Computed values

Compound  Space group  Functional  V/N [Å³/atom]
BaScV2O8  P-3m1, #164  DFT (r2SCAN)  16.5
Ra2ScO3F  I4mm  DFT (r2SCAN)  17.7